Na4BaP2 (R-3m)
functional: PBEsol
energy of formation: -0.52 eV per atom

tetragonal Al5CuTa2 (No. 123)
functional: WC
density of states within about 0.2 eV of the Fermi level: 0.523 states/eV per atom

orthorhombic Ni4Mn (No. 71)
functional: r2SCAN
volume: 11.2 Å³ per atom

hexagonal InGeSb (No. 186)
functional: rSCAN
computed band gap: 0.00 eV

MgP2 (Pna21)
functional: DD-RSH-CAM
computed band gap: 2.22 eV

cubic GaP2 (No. 205), using the SiP2 cell parameters
functional: HSE12s
remark: doubtful
density of states within about 0.4 eV of the Fermi level: 0.345 states/eV per atom

NbWS4 (P2/m)
functional: rVV10
lattice constant a: 5.751 Å
lattice constant b: 3.317 Å
lattice constant c: 6.430 Å
density: 5.763 g/cm³
mean distance to the nearest neighbour: 2.466 Å
β of the conventional cell: 108.0 °

orthorhombic rubidium tetrafluoroaurate (No. 71)
functional: DSH+SOC
computed band gap: 7.75 eV

trigonal lithium aluminum disulfide (No. 156)
functional: LMBJ
remark: doubtful
hole mass (harmonic mean over directions): 0.901 m_e

rhombohedral MnV3Hf2 (No. 166)
functional: PBEsol
remark: without LO-TO splitting
top optical phonon: 328 cm⁻¹

KInO2 (P-3m1)
functional: SCAN0
computed band gap: 4.78 eV

HfIr2 (Cmmm)
functional: r2SCAN
density: 19.52 g/cm³
mean distance to the nearest neighbour: 2.748 Å
lattice constant a: 3.983 Å
lattice constant b: 12.35 Å
lattice constant c: 3.894 Å
mean distance from the Hf site to its 12 nearest neighbours: 2.854 Å